r2SCAN+rVV10 predicts that the band of the bend of H bonded to Ge and Si (the higher in wavenumber of 2 such; one mode per cell) at the reacting site after the step GeH3* → GeH* + H2(g) (at two bonded surface atoms (Si-GeH3 and Si-H)) on Si(110) covered with hydrogen except at the reacting site (1.3 nm² per periodic cell) (remark: not checked against measurements; this method's intensities are noisy on Si and Ge, and weak ones by twofold or more; the product may have lower forms) has an out-of-plane IR intensity per cell of 2.7 km/mol.